DFT-PBEsol gives tetragonal Ag$_2$Au$_2$GeSb$_3$ [No. 123] (remark: doubtful: the cell and its end members may not have kept one structure) an energy of mixing from Au4GeSb3 and Ag4GeSb3 in the Pm-3m structure of 3.718 meV/atom. DFT-PBEsol predicts that tetragonal Ag$_3$AuGeSb$_3$ [No. 123] (remark: doubtful: the cell and its end members may not have kept one structure) has an energy of mixing from Au4GeSb3 and Ag4GeSb3 in the Pm-3m structure of 2.750 meV/atom.